[PBEsol] hexagonal IrSb (iridium antimonide) (#194), (11-20) surface plane, 12.0 Å thin film: density of states within about 0.2 eV of the Fermi level = 0.434 states/eV per atom